Simulation summary

[PBE0-D3(BJ)//ωB97X-D3(BJ)] gas-phase electron-impact dissociative ionization Mo(CF3)F5 + e⁻ → F⁺ + Mo(CF3)F4 + 2e⁻ (remark: not checked against measurements): thermochemical threshold energy at 0 K = 20.80 eV